compound	symmetry	case	method	remark	result
LiRuPb2O6	P21/c	S substituting for O (site 3 of 3), 1 in 24	PBEsol	-	electronic DOS in a window of about ±0.4 eV centered on the Fermi energy 0.379 states/eV per atom; spin polarization around the Fermi energy 6.61 %; total spin moment ms of the cell 3.546 μB; largest on-site spin moment 0.689 μB
CaTaGe	P4/nmm	neutral Ta vacancy (VTa), 24-atom host supercell, chemical potentials taken from the elemental phases	r2SCAN+SOC	doubtful: it includes the strain energy of another functional's geometry	E_form 2.7 eV
Gd2V2O7	P-1	neutral Gd vacancy (Vac_{Gd}) (site 1 of 2), 44 atoms/cell	r2SCAN0	not the ground state	computed occupied-unoccupied gap 2.140 eV; total spin moment ms of the cell 54 μB; largest on-site spin moment 6.954 μB
(100)-oriented Ir8Rh surface	I4/mmm	12.2 Å thin film	r²SCAN	-	E_vac − EF 4.9 eV
In7AlP2Sb6	Pm	substitutional Mg on the In site (MgIn) (site 3 of 7), substituted fraction x = 1/14	r²SCAN	-	length of lattice vector a 8.988 angstrom; cell length b 4.423 angstrom; c-axis lattice parameter 12.77 angstrom; average distance from the dopant site to its 4 nearest neighbors 2.745 angstrom; volume change per atom -0.680 %
Sn5Ge4Si	C2	Al substituting for Sn (site 4 of 5), 1 in 15	BEEF-vdW	-	electronic DOS in a window of about ±0.4 eV centered on the Fermi energy 0.155 states/eV per atom
ZrMoN2	R-3	neutral Zr vacancy (VZr) (site 2 of 2), 48-atom host supercell, chemical potentials taken from the elemental phases	PBEsol	-	E_form 4.6 eV
(110)-oriented ScHfIr2 surface	P4/mmm	11.0 Å thin film	PBEsol	-	electronic DOS in a window of about ±0.2 eV centered on the Fermi energy 0.676 states/eV per atom